First-principles data

Pt1 S4 Te4 Ti3 [P2/m] by vdW-DF-cx => density of states within about 0.4 eV of the Fermi level 0.489 states/eV per atom
Cu1 O2 Pd1 [R-3m] by r²SCAN => volume 11.1 Å³ per atom
ScAgSe2 [P3m1] by SevenNet-l3i5+D3(BJ) (machine-learned potential) => formation energy -1.06 eV per atom
Hg3 S4 Se2 Zn3 [P3m1], +1.5% axial strain in the [11-20] direction by SOGGA11 => theoretical smallest direct gap 0.691 eV